RbLi2F3 in Immm, orthorhombic was studied in BLYP, where its atomic volume equals 13.2 Å³/atom.